First-principles data

formula	case	theory	remark	hafnium-177 hyperfine interaction tensor eigenvalue closest to zero [MHz]	principal component of A(¹⁷⁷Hf) with the second-largest magnitude [MHz]	¹⁷⁷Hf principal hyperfine coupling constant (largest in magnitude) [MHz]
monoclinic HfO2	B substitutional on Hf, charge 0, spin 1/2, about C1 symmetry, nucleus: Hf with 7 O at 2.02 to 2.35 Å, 2.11 Å from the atom with the most spin	HSE06	the isotropic part lacks core polarization	-31.5	-33.8	-35.4